Simulation summary

* tetragonal KCuC2 (P4_2/mmc): DFT (r2SCAN) net magnetic moment 0.0 μB per atom